Calculated properties

crystal & symmetry & functional & result \\
\hline
CsInSb$_2$ & C2/m, monoclinic & r²SCAN+rVV10 & magnetic moment 0.00 Bohr magnetons per atom \\
Li$_4$CrV$_3$O$_8$ & C2/m, monoclinic & r²SCAN+U & formation energy per atom -2.46 eV atom⁻¹ \\
KTaSe$_3$ & P6$_3$mc, hexagonal & GGA-PBE & formation energy per atom -0.94 eV atom⁻¹ \\
MgMnGe & P4/nmm, tetragonal & r²SCAN & formation energy per atom -0.24 eV atom⁻¹ \\